First-principles data

Within PBE, GeSiCSn (No. 160) is found to have a density of states within about 0.2 eV of the Fermi energy of 0.048 states/eV per atom.
Within PBEsol, the (010) Al₅Cu₃Ni₂ surface (No. 8) (slab thickness = 6.0 Å) is found to have a density of states within about 0.2 eV of the Fermi energy of 0.487 states/eV per atom.
The (110) surface of HfTiSi4 (F222) (6.3 Å film) was studied in PBEsol, where its density of states within about 0.2 eV of the Fermi energy equals 0.532 states/eV per atom.
Within r2SCAN, a (110)-oriented film of TaMgN₂ (around 9 Å thick, {100} surface in the parent cubic setting, substitutional Cd on the outermost Mg sites) is found to have a density of states within about 0.2 eV of the Fermi energy of 0.278 states/eV per atom.